{"compound": "regular network O atom close to the interface of amorphous HfO₂ on amorphous InGaZn₄O₇", "system": "2.0 Å into the amorphous InGaZn4O7 from interface 2, total charge +1, reaction: O-H → H on another O, sought towards the channel's middle", "method": "DFT (r2SCAN)", "remark": "one path at one site in one model; the reactants have a lower arrangement; not checked against measurements", "forward reaction barrier [eV]": 0.96, "reaction energy (negative = exothermic) [eV]": -0.22}
{"compound": "ordinary Si-Si bond close to the interface of SiO₂ with Si₀.₅Ge₀.₅(001) coherently strained to Si", "system": "1.6 Å into the Si0.5Ge0.5 from interface 1, total charge 0, reaction: Si-Si + HF → Si-F + H-Si", "method": "DFT (r2SCAN)", "remark": "one path at one site in one model; not checked against measurements", "forward reaction barrier [eV]": 1.89}